First-principles data

When triclinic C24H20ClNO2Te2 [P-1] is calculated with mTASK (remark: doubtful), the hole mass (harmonic mean over directions) is 4.866 m_e.

When PdS6Br2 [P-1] is calculated with rev-vdW-DF2, the hole mass (harmonic mean over directions) is 1.232 m_e.

We ran r2SCAN+D3(BJ) on PSe2 [C2] and found that its hole mass (harmonic mean over directions) is 1.024 m_e.

When MgGeO3 [Pbca] (-2.25% biaxial strain in the (001) plane, other dimensions held) is calculated with r2SCAN+D3(BJ)-ATM, the hole mass (harmonic mean over directions) is 6.084 m_e, the energy relative to the unstrained cell is 11.22 meV/atom and the mean in-plane stress, positive in tension is -7.530 GPa.

When tetragonal ordered In0.5Al0.5S [I-42d] is calculated with DFT (r2SCAN), the hole mass (harmonic mean over directions) is 0.575 m_e.

When tarbuttite (HZn2PO5) is calculated with PBEsol+D3, the hole mass (harmonic mean over directions) is 2.977 m_e.

We ran GLLB-SC on rhombohedral CdCN2 [R-3m] (-2.4% biaxial strain in the (0001) plane, other dimensions held) (remark: doubtful) and found that its hole mass (harmonic mean over directions) is 0.976 m_e.

When triclinic C9H8BrNO [P-1] is calculated with DFT-LDA, the hole mass (harmonic mean over directions) is 3.443 m_e.

We ran DFT-LDA on monoclinic C2H6Mg [P21/c] (on the lattice of C2H6Zn) (remark: doubtful) and found that its hole mass (harmonic mean over directions) is 1.773 m_e.

We ran rev-vdW-DF2 on NbCl5 [P63/mmc] (remark: doubtful) and found that its hole mass (harmonic mean over directions) is 4.546 m_e.

We ran LMBJ on monoclinic As2SO2 [C2] (+4.5% biaxial strain in the (001) plane) and found that its hole mass (harmonic mean over directions) is 1.562 m_e.

When rhombohedral silver lanthanum selenide (AgLaSe2) [R-3m] is calculated with MGGAC (remark: doubtful), the hole mass (harmonic mean over directions) is 0.592 m_e.

When rhombohedral Bi2S2Te [R3m] is calculated with optPBE-vdW (remark: doubtful), the hole mass (harmonic mean over directions) is 0.995 m_e.

We ran TASK on rhombohedral gold scandium oxide (AuScO2) [R-3m] and found that its hole mass (harmonic mean over directions) is 0.447 m_e.

When tetragonal ordered SrTa0.5Nb0.5NO2 [P4cc] (at 5 GPa) is calculated with DFT (r2SCAN) (remark: doubtful), the hole mass (harmonic mean over directions) is 0.500 m_e.

When rhombohedral rubidium potassium copper antimonide (RbK4CuSb2) [R-3m] is calculated with AM05, the hole mass (harmonic mean over directions) is 0.867 m_e.

We ran vdW-DF-C09 on C15H15N3O2 [P-1] and found that its hole mass (harmonic mean over directions) is 3.061 m_e.

We ran DFT (r2SCAN) on orthorhombic Ag3PS4 [Pmn21] (-1.2% uniaxial strain along [010]) and found that its hole mass (harmonic mean over directions) is 0.881 m_e, its energy relative to the unstrained cell is 0.210 meV/atom and its uniaxial stress, positive in tension is -0.221 GPa.

We ran DFT (r2SCAN) on SrTaH7 [P21/m] (remark: doubtful) and found that its hole mass (harmonic mean over directions) is 1.336 m_e.

We ran TASK on orthorhombic Ga4BPAs4 [Imm2] and found that its hole mass (harmonic mean over directions) is 0.177 m_e.

When spinel ZnGa2O4 [Fd-3m] is calculated with DFT-LDA, the hole mass (harmonic mean over directions) is 1.619 m_e.

When monoclinic C4H21NO6 [P21/m] is calculated with rVV10 (remark: doubtful: the cell isn't fully relaxed), the hole mass (harmonic mean over directions) is 4.607 m_e.

When hexagonal CsAs4N3O6 [P6/mmm] is calculated with DFT (PBEsol), the hole mass (harmonic mean over directions) is 2.347 m_e.

We ran r2SCAN+rVV10 on C11H8BrN3O [P-1] (at 3 GPa) and found that its hole mass (harmonic mean over directions) is 1.854 m_e.